Computed values

| crystal | case | theory | remark | result |
|---|---|---|---|---|
| methylated amorphous SiO2 with 2.8 Si-CH3/nm² and 1.4 OH/nm² (model of SiOCH) | reaction [CHO2]* + Ru(EtCp)2 → EtCp* + [CHO2]Ru(EtCp) (Ru(EtCp)2 = bis(ethylcyclopentadienyl)ruthenium) at a full inhibitor layer of HCOOH (bound by HCOOH + OH* → CHO2* + H2O; 1.4 per nm²), 1.45 nm² cell, gas at 10 Pa | transition-state theory on HSE06-D3(BJ)//r2SCAN+rVV10 | not checked against measurements; one patch of a glass that a learned potential made; the slab may have a lower form; with estimated vibrations | Arrhenius-form activation energy for release of the gaseous product from the surface at 250 °C 0.81 eV; log10 of the desorption rate constant of the gaseous product in s⁻¹ at 250 °C 9.1 |
| amorphous Si3N4 with 4.3×10¹⁴ cm⁻² NH2 and 4.3×10¹⁴ cm⁻² NH | reaction N-H* + HfCl4 → N-HfCl3* + HCl, 1.16 nm² cell, gas at 10 Pa | transition-state theory on r2SCAN+rVV10 | not checked against measurements; its edge-sharing tetrahedra may be unusually reactive; one patch of a glass that a learned potential made; the slab has a lower form | Arrhenius-form activation energy for release of the gaseous product from the surface at 250 °C 0.42 eV; log10 of the attempt frequency for desorption of the volatile product in s⁻¹ at 250 °C 15.8; log10 of the desorption rate constant of the gaseous product in s⁻¹ at 250 °C 11.7 |